r2SCAN+U and HSE06 predicts that MgFeCr<sub>4</sub>O<sub>8</sub> in Cm has a high-frequency dielectric constant of 4.41, an ionic contribution to the dielectric constant of 6.85, a real part of the refractive index of 2.10, a birefringence of 0.075, a below-gap reflectance of 0.126 and an electronic polarisability of 18.6 Å³ per formula unit. r²SCAN predicts that Cs<sub>2</sub>Sr<sub>2</sub>(CO<sub>3</sub>)<sub>3</sub> in I2<sub>1</sub>3 has a Cs-projected mean phonon frequency of 71 cm-1, a Sr-projected mean phonon frequency of 128 cm-1, a C-projected mean phonon frequency of 1004 cm-1 and an O-projected mean phonon frequency of 464 cm-1. r²SCAN gives ordered SnSe<sub>0.5</sub>S<sub>0.5</sub> in Pmc2<sub>1</sub> a refractive index for light polarized along the a axis of 3.842, a refractive index for light polarized along the b axis of 3.590 and a refractive index n<sub>c</sub> (E ∥ c) of 3.730. r2SCAN + spin-orbit coupling predicts that electrons in CaSi2B2O8 in P-1 has a maximum power factor divided by relaxation time at 300 K of 5.8 ×10¹⁰ W/(m K² s), a maximum power factor divided by relaxation time at 600 K of 17 ×10¹⁰ W/(m K² s) and a maximum power factor divided by relaxation time at 900 K of 27 ×10¹⁰ W/(m K² s). r2SCAN+rVV10 gives InAlAs2 in R3m (remark: without LO-TO splitting) a maximum zone-center phonon frequency (no LO-TO splitting) of 357 cm-1. r²SCAN gives SrTaO<sub>2</sub>N in Cc a mean on-site interatomic force constant (IFC) for Sr of 101 N/m, a mean on-site interatomic force constant (IFC) for Ta of 466 N/m, a mean on-site interatomic force constant (IFC) for O of 180 N/m and a mean on-site interatomic force constant (IFC) for N of 278 N/m. r2SCAN + spin-orbit coupling gives conduction-band electrons in TlCl<sub>2</sub> in I4<sub>1</sub>/a a Seebeck coefficient (1e+18 cm⁻³ doping, 600 K) of -713 μV K⁻¹, a Seebeck coefficient (1e+19 cm⁻³ doping, 600 K) of -515 μV K⁻¹, a Seebeck coefficient (1e+20 cm⁻³ doping, 600 K) of -317 μV K⁻¹ and a Seebeck coefficient (1e+21 cm⁻³ doping, 600 K) of -121 μV K⁻¹. r2SCAN+U predicts that NaTl<sub>2</sub>MoF<sub>6</sub> in Fm-3m has a Na-projected mean phonon frequency of 225 cm-1, a Tl-projected mean phonon frequency of 40 cm-1, a Mo-projected mean phonon frequency of 229 cm-1 and a F-projected mean phonon frequency of 233 cm-1. r2SCAN+U gives CuMnTeO6 in P42nm a Cu-projected mean phonon frequency of 230 cm-1, a Mn-projected mean phonon frequency of 309 cm-1, a Te-projected mean phonon frequency of 237 cm-1 and an O-projected mean phonon frequency of 442 cm-1. r²SCAN predicts that YAg2CuF8 in P-1 (remark: has imaginary modes; without LO-TO splitting) has a maximum zone-center phonon frequency (no LO-TO splitting) of 510 cm-1. r²SCAN gives CoGe in Pnma a √⟨u²⟩ per Cartesian component for Co at 0 K of 0.038 Å and a √⟨u²⟩ per Cartesian component for Ge at 0 K of 0.037 Å. r²SCAN predicts that Ba<sub>5</sub>B<sub>4</sub>TeO<sub>14</sub> in P4/mnc has an α<sub>e</sub> of 4.37, an E<sub>b</sub> (electron polaron) of 200 meV, a polaronic electron mass of 2.8 m0, a Fröhlich coupling constant α for holes of 10.1 and an average ħω_LO of 43 meV. r²SCAN gives BaCuP<sub>2</sub>O<sub>7</sub> in P-1 (temperature: 600 K) a median velocity of phonons carrying heat along the best-conducting direction of 1.9 km s⁻¹ and a median τ<sub>ph</sub> (heat carriers, highest-κ direction) of 1.2 ps. HSE gives La<sub>3</sub>CrN<sub>5</sub> in I4/mcm a high-frequency dielectric constant of 8.45, a real part of the refractive index of 2.91, a birefringence of 0.116, a below-gap reflectance of 0.238 and an electronic polarisability of 22.6 Å³ per formula unit. HSE06 + spin-orbit coupling predicts that conduction-band electrons in CdIn<sub>2</sub>SiAs<sub>4</sub> in I-42m has a maximum power factor divided by relaxation time at 300 K of 0.96 ×10¹⁰ W/(m K² s), a maximum power factor divided by relaxation time at 600 K of 2.6 ×10¹⁰ W/(m K² s) and a maximum power factor divided by relaxation time at 900 K of 5.0 ×10¹⁰ W/(m K² s). HSE06 + spin-orbit coupling predicts that mobile holes (h⁺) in Ba<sub>3</sub>ZrTi<sub>2</sub>O<sub>9</sub> in P-3m1 has a Seebeck coefficient (1e+18 cm⁻³ doping, 900 K) of 845 μV K⁻¹, a Seebeck coefficient (1e+19 cm⁻³ doping, 900 K) of 647 μV K⁻¹, a Seebeck coefficient (1e+20 cm⁻³ doping, 900 K) of 449 μV K⁻¹ and a Seebeck coefficient (1e+21 cm⁻³ doping, 900 K) of 251 μV K⁻¹. HSE06 + spin-orbit coupling predicts that conduction-band electrons in VO(AsO<sub>4</sub>) in Pnma (remark: The electrons are so heavy that they may hop rather than move in bands, which the calculation assumes) has a maximum power factor divided by relaxation time at 300 K of 9.4 ×10¹⁰ W/(m K² s), a maximum power factor divided by relaxation time at 600 K of 12 ×10¹⁰ W/(m K² s) and a maximum power factor divided by relaxation time at 900 K of 13 ×10¹⁰ W/(m K² s). r2SCAN + spin-orbit coupling predicts that L12 ZrPt<sub>3</sub> in Pm-3m (remark: The undoped crystal's own electrons and holes change the coefficient by 10 μV/K or more up to 10²⁰ per cm³ at 300 K, up to 10²⁰ at 600 K and up to 10²⁰ at 900 K, and the second set's often at heavier doping and lower temperature too. Those values, of which some even have their sign reversed, hang on the overlap, and on giving electrons and holes the same relaxation time. HSE06 gives these bands no gap) has an undoped electrical conductivity over relaxation time at 300 K of 94 ×10¹⁸ per Ω m s, an undoped electrical conductivity over relaxation time at 600 K of 97 ×10¹⁸ per Ω m s and an undoped electrical conductivity over relaxation time at 900 K of 98 ×10¹⁸ per Ω m s. r²SCAN predicts that K<sub>4</sub>UO<sub>2</sub>(PO<sub>4</sub>)<sub>2</sub> in P4<sub>2</sub>/nmc has a vibrational Helmholtz free energy at 50 K of 69 meV/atom, a vibrational Helmholtz free energy at 100 K of 66 meV/atom, a vibrational Helmholtz free energy at 200 K of 51 meV/atom, a vibrational Helmholtz free energy at 298 K of 29 meV/atom, a vibrational Helmholtz free energy at 600 K of -74 meV/atom and a vibrational Helmholtz free energy at 1000 K of -265 meV/atom. r2SCAN+U predicts that La2NiO4 in P42/ncm has an E<sub>hull</sub> of 10 meV/atom and a density ρ of 6.95 g/cm³. In the lab, La2NiO4 (Fmmm) shows a density of 7.02 g/cm³ (powder, 298 K, from literature cell parameters, X-ray density). r2SCAN+rVV10 predicts that Cd<sub>4</sub>BeSe<sub>5</sub> in I-4 has a mean on-site interatomic force constant (IFC) for Cd of 91 N/m, a mean on-site interatomic force constant (IFC) for Be of 103 N/m and a mean on-site interatomic force constant (IFC) for Se of 127 N/m. r2SCAN + spin-orbit coupling gives electrons in MgHgO2 in R-3m a Seebeck coefficient (1e+18 cm⁻³ doping, 900 K) of -704 μV K⁻¹, a Seebeck coefficient (1e+19 cm⁻³ doping, 900 K) of -506 μV K⁻¹, a Seebeck coefficient (1e+20 cm⁻³ doping, 900 K) of -309 μV K⁻¹ and a Seebeck coefficient (1e+21 cm⁻³ doping, 900 K) of -129 μV K⁻¹. r²SCAN gives Ru<sub>2</sub>O<sub>5</sub> in C2/m (temperature: 600 K) a lattice component of thermal conductivity (κ<sub>l</sub>) of 14 W/(m K), an isotopically pure lattice thermal conductivity of 14 W/(m K), a lattice thermal conductivity at a crystallite size of 100 nm of 8.7 W/(m K), a lattice contribution to the thermal diffusivity of 4.6 mm²/s, a C<sub>V</sub> of 3.04 MJ/(m³ K) and an anharmonic phonon linewidth as a percentage of phonon frequency (weighted by heat capacity) of 2.1. r²SCAN predicts that crawfordite (Na<sub>3</sub>Sr(CO<sub>3</sub>)(PO<sub>4</sub>)) (remark: signs depend on the cell's orientation) has a r43 Pockels coefficient of -0.18 pm/V and a r12 Pockels coefficient of -0.07 pm/V.